Calculated properties

Task: estimate the r2SCAN+rVV10 result for a single W adatom at an A step (with a square microfacet) of Cu(111) (remark: the adatom is metastable, as it's lower once it enters or rearranges the surface).
Answer: shortest distance to an Cu atom at the bottom of the step 2.51 Å, q_B at the foot of the step 0.35 e and unsigned Hirshfeld atomic spin moment at the foot of the step 2.84 Bohr magnetons